DFT results

Cs adatom on substrate-free graphene with a V2 (divacancy) defect / rev-vdW-DF2 on r2SCAN+rVV10 geometries (remark: the same calculation in r2SCAN+rVV10 missed its lab check) / binding energy at the global-minimum site with respect to the free atom, positive if bound: 2.39 eV / energy of the transition state for crossing the sheet, with the free atom as zero: 5.56 eV / energy relative to an adatom on the pristine sheet at its deepest site: -0.85 eV / energy relative to an adatom on the pristine sheet at the transition state for passing through: 7.09 eV
reaction Ru(PhEt)(chd)* → Ru(cyclo[CH2CHCHCHCHCH])(PhEt)* + H* on Ru(0001), PhEt: ethylbenzene, chd: 1,3-cyclohexadiene / harmonic transition-state theory on r2SCAN+rVV10//rev-vdW-DF2 (remark: the same calculation in rev-vdW-DF2 missed its lab check on barriers) / 200 °C forward rate constant, log10(k/s⁻¹): 0.0 / 300 °C forward rate constant, log10(k/s⁻¹): 2.3 / 400 °C forward rate constant, log10(k/s⁻¹): 4.0 / log10 kb (s⁻¹ per site, unit coverages) at 300 °C: -20.9 / log10 γ at 300 °C, γ = reaction probability per gas-surface collision: 0.0
(101)-oriented α-cristobalite SiO₂ with surface concentrations of 2.4 × 10¹⁴ OSi(CH3)3/cm² and 2.4 × 10¹⁴ OH/cm², F atom (in C5H2F6O2; bonded to C; one of 6 alike) of reacted hexafluoroacetylacetone (enol) (turned into C6H5F6O2 (with CH3 from the slab, on Si)), adsorbed at an areal density of 0.61/nm² / HSE06 ΔSCF on r2SCAN+rVV10 geometries (remark: not checked against measurements; one of several forms of this termination; other products may be lower) / F 1s XPS chemical shift from F in the 1.34 Å F–C bond of gas-phase hexafluoroacetylacetone (Hhfac): -1.45 eV
gas-phase dissociation SnMe(OH)3⁺ → Sn(OH)3⁺ + CH3 / ωB97M-V//ωB97X-D3(BJ) (remark: not checked against measurements) / dissociation energy at 0 K: 1.03 eV